Calculated properties

optB88-vdW gives Ge4 Pt3 Sr2 Zn1 (space group P-4m2) a volume per atom of 20.5 Å³/atom.
r²SCAN predicts that Be1 Cd5 S6 (space group P3m1) has a volume per atom of 23.7 Å³/atom.
r²SCAN predicts that Co1 Ir2 Mo1 (space group Amm2) has a volume per atom of 13.7 Å³/atom.
PET-OMat-S (machine-learned potential) predicts that Al1 As1 Ga2 In2 P4 (space group Cm) (+1.2% uniaxial strain parallel to [100]) has a volume per atom of 23.6 Å³/atom.